Computed values

* MoS2, ultrathin sheet: LDA lowest optical phonon frequency at Γ (imaginary shown as negative) 289.3 cm^-1
* CdF2, ultrathin sheet: rSCAN calculated band gap 4.56 eV
* SnSrHf2O6 (space group P4/mmm), at 3 GPa: PBE volume per atom 13.9 Å³/atom
* Pt3SeS5, ultrathin sheet, +2.25% biaxial strain in its plane: HSE06@PBE calculated minimum direct band gap 2.485 eV
* Pd3PtAl3Ge (space group R3), -0.8% biaxial strain in the (0001) plane: PET-OMAD-S (machine-learned potential) strain energy per atom 1.434 meV/atom, mean biaxial stress (tension positive) -2.001 GPa
* In2CO (space group P4/mmm), +2% biaxial strain in the (001) plane: PBE+D4 density of states within about 0.2 eV of the Fermi energy 0.161 states/eV per atom, average Fermi velocity 7.357 10⁵ m/s
* VFe3N (space group Pm-3m): PBE (remark: doubtful) ΔHf -0.08 eV/atom
* Ba2AsVO6 (space group P4/mmm): PBE density 6.206 g/cm³, average nearest-neighbour interatomic distance 2.133 Å, lattice constant a 4.036 Å, unit-cell edge length c 8.158 Å, mean distance between the arsenic site and the 6 closest atoms 2.087 Å